Calculated properties

[PBE0-D3(BJ) on r2SCAN+rVV10 geometries] amorphous hydrogenated silicon carbide (a-SiC:H) containing 42 at.% hydrogen (Si40C44H60 model), reaction Si-CH3 + HCl → Si-Cl + CH4 of one molecule with one Si-CH3 bond, at one 1.87 Å bond picked for a low transition state, with the attacked Si bonded to 1 H and 3 C, and the leaving C to 3 H and 1 Si at angles of 107°, 112° and 114° to the bond (remark: the same calculation in r2SCAN+rVV10 missed its lab check on reaction energies; the glass is a bond-switching model): final-state energy relative to the free reactant molecule and pristine glass (by-product in the gas phase, negative if exoergic) = -1.19 eV
[harmonic transition-state theory on RPBE//rev-vdW-DF2] bond scission of adsorbed BH2 that gives BH* and H* on copper (111): log10 k_fwd (s⁻¹) at 200 °C = 8.0, log10 k_fwd (s⁻¹) at 300 °C = 8.9, log10 k_fwd (s⁻¹) at 400 °C = 9.5, log10 kb (s⁻¹ per site, unit coverages) at 300 °C = 11.0
[rev-vdW-DF2] solid C12H28GeO4 (SMILES CC(C)[O][Ge]([O]C(C)C)([O]C(C)C)[O]C(C)C), molecular crystal, space group I41/a, 2 formula units per primitive cell (remark: this method missed its lab check on differences between like compounds; probably too high, as the crystal has no thermal expansion or disorder): subl. entropy (298 K, 1 bar) = 259 J/(mol K)
[LDA] (Mg, V)-codoped AlN in the rocksalt structure (33.3% and 16.7% of cation sites, respectively), stress-free, one quasi-random Al24Mg16V8N48 cell (remark: not checked against measurements): a-axis length = 4.115 angstrom
[r2SCAN + defect scattering theory] NiSi2 in Fm-3m, #225, germanium at the nickel position (remark: not checked against measurements; the real crystal may never be dilute in its defects): dρ_0/dc (c → 0) = 14.4 μΩ cm per at.%
[r2SCAN+rVV10] HfCp(NMe2)3 adsorbed on α-cristobalite SiO2(101) with 2.4 OSiMe3 and 2.4 OH per nm², coverage 0.61 per nm², intact (remark: distant slab atoms move, so it may depend on the cell's size; one of several forms of this termination): nearest nonbonded approach of adsorbate Hf to surface H = 3.50 angstrom, largest change in hafnium-carbon bond length on adsorption = -0.059 angstrom, largest change in hafnium-nitrogen bond length on adsorption = 0.025 angstrom
[r2SCAN+rVV10] AbC/AcB structure of antiparallel (AP) bilayer PtSe2, under a vertical pressure of 4 GPa, sites lettered from the bottom, anions in capitals (remark: not checked against measurements): vdW gap d_vdW (atomic plane to atomic plane) = 2.584 angstrom, ΔV (top vacuum − bottom vacuum) = 131.2 mV, in-plane rigid-layer mode frequency = 25.0 cm^-1, interlayer breathing mode frequency in the rigid-layer approximation = 42.7 cm^-1, interlayer electrostatic potential difference (top minus bottom, averaged over each layer's atoms) = 115.3 mV, areal density of electrons transferred from the bottom to the top layer = -5.88 ×10¹² cm⁻²
[RPBE on r2SCAN+rVV10 geometries] one Rh atom on suspended single-layer 1H-MoSe2 with two adjacent Se2 double vacancies, each an empty column (remark: not checked against measurements; leaving the opening costs more): cross-layer diffusion barrier starting at the landing site = 0.36 eV